Formula	Space group	System	Functional	Result	experiment
Cs3V2O3(O2)F5	P-1	-	r²SCAN	volume 19.5 Å³/atom	-
Mg3N2	P-3m1	-	r²SCAN+rVV10	density 2.95 g/cm³; energy above competing phases 127 meV/atom; cohesive energy 3.84 eV/atom	Mg3N2 (Ia-3): density 2.712 g/cm³ (298 K), cohesive energy 442.96 kcal/mol, or 3.8417 eV per atom (enthalpy of atomisation at 298.15 K)
half-Heusler TaFeSb	-	-	GGA-PBE	formation energy -0.29 eV/atom	-
tetragonal Ba2Nb5O9	P4/mmm, #123	-	r²SCAN	shear modulus 115 GPa; Young's modulus 289 GPa	-
SrZnIn	P-6m2	-	r²SCAN	formation energy -0.43 eV/atom	-
monoclinic Na2W2O7 (sodium ditungstate)	C2, #5	-	r²SCAN+U	net magnetic moment 0.00 μB/atom	-
trigonal HfIr2Si2	P-3m1, #164	-	r²SCAN	volume 17.0 Å³/atom	-
RbTlS	F-43m	-	r²SCAN+rVV10	net magnetic moment 0.00 μB/atom	-
tetragonal TaNb4MoAl2	P-4m2, #115	-	r²SCAN+rVV10	formation energy -0.22 eV/atom	-
monoclinic CsFeTe2	C2/m, #12	-	r²SCAN+rVV10	net magnetic moment 0.00 μB/atom	-
tetragonal Sr3La2Mn2O9	I4mm, #107	-	r²SCAN+U	density 5.76 g/cm³; energy above competing phases 37 meV/atom; states at Fermi level 0.06 per eV per atom	-
trigonal HgHfSe2	P-3m1, #164	-	r²SCAN+rVV10	formation energy -1.13 eV/atom	-
cubic Y4CoNi3Sb4	P-43m, #215	double counting: fixed, kelvin: 600	PBEsol+DMFT at 600 K with a fixed double counting, paramagnetic	paramagnet's gap by DMFT 0.0 eV; mass enhancement by DMFT 1.5; electronic heat capacity coefficient γ by DMFT, per formula unit 30.1 mJ/(mol K²); paramagnet's largest lasting local moment along one axis by DMFT 0.6 μB; largest instantaneous local moment along one axis by DMFT 1.40 μB	-
MnTcBr6	P-31m	-	r²SCANh	net magnetic moment 0.25 μB/atom	-
orthorhombic lithium iron(III) oxide	Pmmn, #59	-	r²SCAN	net magnetic moment 0.00 μB/atom	-
monoclinic MnTcO4	P21/c, #14	-	r²SCAN	calculated band gap 0.27 eV	-
tetragonal Cs2IrCl6 (cesium hexachloroiridate(IV))	I4/mmm, #139	-	r²SCAN	net magnetic moment 0.00 μB/atom	-
orthorhombic Mn(NH2)2	Ibam, #72	-	r²SCAN+rVV10	formation energy -0.38 eV/atom	-
Tl2TcF6	P-3m1	-	PBE with spin-orbit coupling in second variation	anisotropy constant K in PBE 0.91 MJ/m³; anisotropy energy per magnetic atom in PBE 0.812 meV; orbital moment of the most magnetic atom in PBE -0.065 μB	-
La5Sb3	P63/mcm	-	r²SCAN+rVV10	density 6.73 g/cm³; energy above competing phases 12 meV/atom; cohesive energy 4.88 eV/atom; states at Fermi level 0.81 per eV per atom	-
CsBaCrF6	P3m1	-	r²SCAN+U	density 5.14 g/cm³; energy above competing phases 22 meV/atom	-
Ba3PdSe5	P21/m	-	r²SCAN+rVV10	formation energy -1.63 eV/atom	-
cubic Rb2KScF6	-	-	DD-r²SCANH with spin-orbit coupling	excess of the least direct gap over the band gap by DD-r2SCANH 0.00 eV	-
Eu3Cu2P2N	R-3m	-	GGA-PBE	largest atomic moment 6.67 μB; magnetisation 1.56 T; size of the spin polarisation at Fermi level 92 %; lead of parallel spins over the best other order 21 meV per magnetic atom	-